Calculated properties

When HfIn2N2 (Pm) is calculated with rVV10, the compression modulus is 62 GPa.

We ran DFT-PBEsol on Ta2RuNi (P4/mmm) and found that its compression modulus is 248 GPa.

We ran r²SCAN-L on Na2TeBr4I2 (I4/m) (remark: doubtful: it includes the strain energy of another functional's geometry) and found that its formation energy from the elements is -1.0 eV/atom.

When Mg6NPAs2 (Fm-3m) is calculated with SevenNet-l3i5 (machine-learned potential), the lowest optical-branch frequency at the BZ center (negative for an imaginary mode) is -118.3 cm^-1.